Calculated properties

compound & space group & case & experiment & theory & result \\
\hline
Al$_3$Ga$_2$N$_3$P$_2$ & R3m & P = 7.5 GPa & - & r²SCAN & lattice parameter along the a axis 3.334 Å; cell length c 42.04 Å; density 3.993 g/cm^3; mean NN distance 1.974 Å; shortest bond length from P to its first coordination sphere 2.199 Å; d$_{max}$ from P to its first coordination shell 2.306 Å \\
fcc iridium & - & uniaxially strained by -1.5% along [111] & unstrained Ir (fcc, Fm-3m): a = 3.839 Å (298 K), density 22.65 g/cm³ (0 K) & r²SCAN & lattice parameter along the a axis 3.835 Å; density 22.64 g/cm^3; mean NN distance 2.695 Å; shortest bond length from Ir to its first coordination sphere 2.695 Å; d$_{max}$ from Ir to its first coordination shell 2.728 Å; average transverse strain 0.343 % \\
Al$_2$CaSe$_4$ & I422 & - & - & r²SCAN & lattice parameter along the a axis 7.592 Å; cell length c 6.169 Å; density 3.829 g/cm^3; mean NN distance 2.511 Å \\
AlAsGa$_3$Sb$_3$ & Cm & - & - & r²SCAN & lattice parameter along the a axis 14.13 Å; cell length b 4.266 Å; cell length c 7.380 Å; density 5.129 g/cm^3; mean NN distance 2.559 Å; β (conventional cell) 100.0 deg \\